Simulation summary

Task: estimate the PBE0-D3(BJ) result for the gas-phase reaction WCl5(SMe2) → WCl5 + Me2S.
Answer: W-S distance to the leaving ligand in the reactant 2.607 Å, total Wiberg-Mayer bond order to the leaving ligand 0.43, relaxed force constant of the bond that breaks 81 N/m, Bader charge on the leaving ligand in the reactant 0.20 e and electronic dissociation energy to unrelaxed fragments 161 kJ/mol